[r²SCAN+rVV10] AuK2As (Cmcm): lowest zone-center optical phonon frequency = 46 cm⁻¹, maximum phonon frequency ω_max at Γ (with NAC) = 231 cm⁻¹
[an independent-particle absorption spectrum (r²SCAN, shifted to HSE06's gap)] RbCsBr6 (I422): Δn(589 nm) = 1.079, refractive index n (λ = 589 nm) = 2.37, calculated offset of the absorption edge above Eg = 0.00 eV
[DFT (r2SCAN)] Ga2HgPt3 (P6/mmm): decomposition energy (negative if stable) = 42 meV per atom, density of states at the Fermi energy = 0.29 per eV per atom
[DFT (r2SCAN)] Sn3NBr3 (P-6): electronic dielectric permittivity εel (r2SCAN meta-GGA) = 4.73
[r²SCAN+rVV10] Mg3CaTe4 (R-3m): electron effective mass for density of states calculations = 2.20 mₑ, electron effective mass in the lightest direction = 0.56 mₑ, largest principal value of the conduction-band effective mass tensor = 2.36 mₑ, energy of the next band above the CBM at the same k-point, relative to the CBM = 1.12 eV, hole DOS mass = 0.73 mₑ, lowest hole effective mass in any crystal direction = 0.23 mₑ
[DFT (r2SCAN)] SeIBr2 (Imm2), wavelength: 633, thickness: 10: red–green coordinate a* = -1, b* value = 4, chroma C* = 4, integrated solar absorptance A_sol of an optically flat surface = 50 %, visible light transmittance of a film 10 nm thick = 32 %, width of the photon-energy range with indefinite permittivity = 2.94 eV
[DFT (r2SCAN)] RbLiCd2Bi2 (P-3m1): crystallographic density Dx = 6.46 g/cm³, decomposition energy (negative if stable) = 2 meV per atom, energy of cohesion = 1.89 eV atom⁻¹, density of states at the Fermi energy = 0.06 per eV per atom
[r²SCAN+rVV10] HfSr2S4 (I4/mmm): crystallographic density Dx = 4.47 g/cm³, energy of cohesion = 5.39 eV atom⁻¹
[r²SCAN, of the electrons alone, at long wavelengths] Al(SCN)S (Pmn21): Δn = 0.329, refraction index = 1.948
[an independent-particle absorption spectrum (r²SCAN, shifted to HSE06's gap)] CsCaTaO4 (R-3), gap: HSE06, wavelength: 589, thickness: 500: constringence = 45.0
[DFT (r2SCAN)] YAs2O4Cl (P2/c): optical dielectric constant = 4.64
[hybrid DFT (HSE06)] BaSnP2O8 (R-3): calculated energy band gap = 5.91 eV [lab value: BaSnP2O8 (C2/m): optical gap = 3.65 eV (UV absorption edge, UV-Vis absorption)]